[DFT (PBEsol)] CaSc2Te3 (P-3m1): incompressibility = 58 GPa
[SevenNet-l3i5 (machine-learned potential)] Lu2SnN (R-3m): incompressibility = 131 GPa
[HSE06 hybrid DFT] Mg2LaAs2 (No. 164): incompressibility = 66 GPa
[PET-OMat-S (machine-learned potential)] Cs2ZnTiTe4 (No. 121): incompressibility = 15 GPa
[DFT-LDA] NbIrPb (No. 216): incompressibility = 185 GPa
[PET-MAD-S 1.6 (machine-learned potential)] TiIrAl3 (No. 156): incompressibility = 120 GPa
[MACE-MPA-0 (machine-learned potential)] Au2Cu2SnSb (No. 107): incompressibility = 79 GPa
[MACE-MPA-0 (machine-learned potential)] RhPt2Si (No. 12): incompressibility = 215 GPa
[DFT (PBEsol)] Ca2SeF2 (I4/mmm): incompressibility = 65 GPa
[PET-OMat-S (machine-learned potential)] Sc2In2Y3N7 (R3m): incompressibility = 164 GPa
[DFT (PBEsol)] SrCuSn3 (No. 107): incompressibility = 57 GPa
[vdW-DF-C09] CaLaCuGa (No. 216): incompressibility = 57 GPa
[PET-OMAD-S (machine-learned potential)] zinc-blende cadmium selenide (No. 216): incompressibility = 51 GPa; vs lab value: CdSe (P63mc): bulk modulus 53 GPa
[DFT (PBEsol)] CmCo2 (No. 227) (remark: not the ground state): incompressibility = 109 GPa
[MACE-MPA-0 (machine-learned potential)] WRuAl2 (I4/mmm): incompressibility = 204 GPa
[PET-OMAD-S (machine-learned potential)] WIr5 (Cmmm): incompressibility = 343 GPa